La2TiRh3P4 (space group P-4m2) by r2SCAN meta-GGA => real part of the relative permittivity at 633 nm 9.1, imaginary part of the dielectric function at 633 nm 18
NiZnGe (space group I4/mmm) by r2SCAN meta-GGA => rigidity modulus 47.1 GPa, E 125 GPa, Poisson ratio 0.33, density 7.43 g/cm3, bulk modulus (K) 120 GPa, A^U 0.43
Sr3Ga3Ge2SbO14 (space group P321) by r2SCAN meta-GGA => bulk modulus 107 GPa
Li2SiF6 (lithium fluorosilicate) (space group P321) by r2SCAN meta-GGA => m* of holes parallel to the (001) plane 20 m_e, m*_h,∥c 19 m_e
Ni2PdZn8 (space group C2/m) by r2SCAN meta-GGA => absolute value of the nuclear quadrupole coupling constant of palladium 34.4 MHz, highest Pd NQR frequency 10.1 MHz
ScHfZrCu (space group P4mm) by r2SCAN meta-GGA => per-atom electron population of the occupied Cu(3d) states 9.6, centre of gravity of the occupied Cu 3d states with respect to the Fermi energy -3.52 eV
Co4Ir3 (space group Immm) by r2SCAN meta-GGA => per-atom electron population of the occupied Co(3d) states 7.7, centre of gravity of the occupied Co 3d states with respect to the Fermi energy -2.92 eV, per-atom electron population of the occupied Ir(5d) states 8.0, centre of gravity of the occupied Ir 5d states with respect to the Fermi energy -3.58 eV
LaCo3 (space group R-3m) by r2SCAN meta-GGA => d ln μ/d ln V of the magnetic moment μ 0.85, bulk modulus (K) 88.1 GPa